optPBE-vdW run on Mg2TiPd9 (P4/mmm), Ti-site W, 1 in every 4 substituted finished: density of states within about 0.4 eV of the Fermi energy = 0.820 states/eV per atom
DFT-LDA run on Mo3VTe8 (Pmm2) finished: density of states within about 0.4 eV of the Fermi energy = 0.442 states/eV per atom, largest local magnetic moment (spin contribution) = 0.000 μ_B
HISS run on CaLaY2Ru (P4/mmm), neutral Y vacancy (site 1 of 2), 30-atom supercell finished: density of states within about 0.4 eV of the Fermi energy = 0.759 states/eV per atom
TASK run on Ru2Co4PtGeSi4 (I4mm) finished: density of states within about 0.4 eV of the Fermi energy = 0.424 states/eV per atom, spin polarization ratio near the Fermi energy = -4.58 %, largest local magnetic moment (spin contribution) = 0.977 μ_B
DFT (PBEsol) run on Ta4NbMo2C7 (Cm), neutral C vacancy (next to 1 Mo, 2 Nb and 3 Ta), 42-atom cell finished: density of states within about 0.4 eV of the Fermi energy = 0.403 states/eV per atom
DFT-LDA run on A15 Mo3Ge (Pm-3n) finished: density of states within about 0.4 eV of the Fermi energy = 0.522 states/eV per atom
OFR2 run on CoHfF6 (Fm-3m) finished: density of states within about 0.4 eV of the Fermi energy = 0.516 states/eV per atom, spin polarization ratio near the Fermi energy = -100 %, largest local magnetic moment (spin contribution) = 2.718 μ_B
DFT (PBEsol) run on Nb4B2SnGe (P-6m2), neutral O interstitial, 32-atom cell finished: density of states within about 0.4 eV of the Fermi energy = 0.434 states/eV per atom
DFT (PBEsol) run on Rh4Al (I4/m), Al-site Sn, 25% Sn doping finished: density of states within about 0.4 eV of the Fermi energy = 0.983 states/eV per atom
r²SCAN+SOC run on ordered Ta1.5Nb0.5Mo (P4/mmm), neutral Mo vacancy, 24-atom supercell finished: density of states within about 0.4 eV of the Fermi energy = 0.974 states/eV per atom
DFT (PBEsol) run on La2YRh4Sb3 (P-4m2), neutral Rh interstitial, 30-atom cell finished: density of states within about 0.4 eV of the Fermi energy = 0.668 states/eV per atom
r2SCAN meta-GGA run on TiV3O8 (P1), vanadium-site Fe (site 1 of 3), 1 in every 9 substituted (remark: doubtful: the average over energy may be far from the value at the Fermi level itself, and can even change the other way) finished: density of states within about 0.4 eV of the Fermi energy = 0.218 states/eV per atom, spin polarization ratio near the Fermi energy = 65.92 %
r2SCAN meta-GGA run on BaAg6P2 (P4/mmm), neutral Ag vacancy (14-fold site), 36-atom supercell (remark: doubtful) finished: density of states within about 0.4 eV of the Fermi energy = 0.254 states/eV per atom
HSE06 hybrid DFT run on FePtNi2 (I-4m2), Fe-site Mo, 20% Mo doping finished: density of states within about 0.4 eV of the Fermi energy = 0.323 states/eV per atom, spin polarization ratio near the Fermi energy = -23.33 %, net magnetic moment of the simulation cell (spin only) = 22.36 μ_B, largest local magnetic moment (spin contribution) = 3.544 μ_B
r2SCAN meta-GGA run on Ra2CuPoO6 (Fm-3m), neutral Cu vacancy, 40-atom cell finished: density of states within about 0.4 eV of the Fermi energy = 0.424 states/eV per atom
HSE12s+SOC run on Ta2Ir2Au (P4/mbm), Ti substituting for Ta, 25% Ti finished: density of states within about 0.4 eV of the Fermi energy = 0.422 states/eV per atom
HSE06 hybrid DFT run on TaCo2Al5 (I4/mmm), neutral Co vacancy, 40-atom supercell finished: density of states within about 0.4 eV of the Fermi energy = 0.163 states/eV per atom
BEEF-vdW run on Ti4Ge2AlPb (P2/m) finished: density of states within about 0.4 eV of the Fermi energy = 0.606 states/eV per atom
r²SCAN+SOC run on Cu2InSe2S (Cc) finished: density of states within about 0.4 eV of the Fermi energy = 0.484 states/eV per atom
BEEF-vdW run on Sr2Ca6Ir (Fm-3m), Ca-site La, 1 in every 24 substituted finished: density of states within about 0.4 eV of the Fermi energy = 0.944 states/eV per atom
r2SCAN meta-GGA run on Mg4La2PtCu (Amm2), neutral La vacancy (next to 10 Mg and 3 Pt), 32-atom cell finished: density of states within about 0.4 eV of the Fermi energy = 0.548 states/eV per atom
r2SCAN meta-GGA run on Ir2Ni (Pnma), neutral Ir vacancy (site 1 of 2), 24-atom supercell finished: density of states within about 0.4 eV of the Fermi energy = 1.283 states/eV per atom
r2SCAN meta-GGA run on VMo2CrN4 (P3m1), vanadium-site Ti, 1 in every 4 substituted finished: density of states within about 0.4 eV of the Fermi energy = 0.392 states/eV per atom, spin polarization ratio near the Fermi energy = 6.07 %, net magnetic moment of the simulation cell (spin only) = 5.617 μ_B, largest local magnetic moment (spin contribution) = 2.149 μ_B
DFT (PBEsol) run on Hf3GaN (Cmcm), neutral Hf vacancy (15-fold site), 30-atom supercell finished: density of states within about 0.4 eV of the Fermi energy = 0.509 states/eV per atom
r2SCAN meta-GGA run on Y5InSe4 (I4/m) finished: density of states within about 0.4 eV of the Fermi energy = 0.340 states/eV per atom
BLYP run on beta-LiPb (Pm-3m), Li-site Ni, 25% Ni doping finished: density of states within about 0.4 eV of the Fermi energy = 0.425 states/eV per atom
r²SCAN+rVV10 run on HfCr2Al5 (C2/m), Hf-site Nb, 1 in every 4 substituted finished: density of states within about 0.4 eV of the Fermi energy = 0.372 states/eV per atom, spin polarization ratio near the Fermi energy = -16.67 %, net magnetic moment of the simulation cell (spin only) = 26.18 μ_B, largest local magnetic moment (spin contribution) = 3.231 μ_B
DFT (PBEsol) run on Ti2MoBi (P4/mmm), neutral Ti-on-Mo antisite, 32-atom supercell finished: density of states within about 0.4 eV of the Fermi energy = 0.785 states/eV per atom
DFT (PBEsol) run on Hf6CN5 (P2/m) finished: density of states within about 0.4 eV of the Fermi energy = 0.260 states/eV per atom
optB88-vdW run on TaWSSe3 (P-6m2) finished: density of states within about 0.4 eV of the Fermi energy = 0.406 states/eV per atom
DFT (PBEsol) run on Nb3Mo2CrC4N2 (C2/m) (remark: not the ground state; doubtful) finished: density of states within about 0.4 eV of the Fermi energy = 0.500 states/eV per atom, mixing energy relative to Nb3Mo2CrN6 and Nb3Mo2CrC6 in the C2/m structure = -18.84 meV/atom
DFT (PBEsol) run on Hf2Si (dihafnium silicide) (I4/mcm), Si-site In, 1 in every 8 substituted finished: density of states within about 0.4 eV of the Fermi energy = 0.548 states/eV per atom